DFT results

GeBi2Te4, sheet
functional: DFT (PBE)
me*: 0.11 m0

NaTaSO2 (P4/mmm, No. 123), -2% biaxial strain parallel to (110)
functional: DFT (LDA)
me*: 0.24 m0

ZnSiN2 (P3m1, No. 156)
functional: PBE+D3
me*: 0.23 m0

GeSSe, atomically thin sheet, in the SnSSe lattice
functional: DFT (PBE)
me*: 0.35 m0

BiSbI6, atomically thin sheet
functional: DFT (PBE)
me*: 0.51 m0

ThO2 (Fm-3m, No. 225), -2% biaxial strain parallel to (001)
functional: DFT (PBEsol)
remark: doubtful
me*: 1.34 m0

Li2VBiO6 (R3), on the lattice of Li2NbBiO6
functional: r²SCAN+rVV10
remark: doubtful
me*: 0.76 m0

ordered Ge0.25Si0.75 (P3m1, No. 156), -1.5% biaxial strain parallel to (0001)
functional: DFT (PBE)
me*: 0.24 m0

K4HI3 (P4/mmm)
functional: DFT (r2SCAN)
remark: doubtful
me*: 0.39 m0

ordered ZnS0.5Te0.5 (P3m1, No. 156)
functional: DFT (PBEsol)
remark: doubtful: the gap is so narrow that the bands may be inverted
me*: 0.12 m0

LiBiF4 (R-3m)
functional: DFT (PBE)
remark: doubtful
me*: 1.31 m0

ordered ZnSe0.25Te0.75 (I-42m, No. 121)
functional: SCAN
me*: 0.10 m0

Ga3PAs2 (P3m1, No. 156), in the Al3PAs2 lattice
functional: DFT (LDA)
me*: 0.05 m0

cotunnite-type CaF2, uniaxially strained by -3% along [010], zero transverse strain
functional: DFT (r2SCAN)
me*: 1.19 m0

NiO (R-3m, No. 166)
functional: MS2
me*: 1.01 m0

Zn4WO7 (F-43m, No. 216)
functional: DFT (PBEsol)
me*: 1.11 m0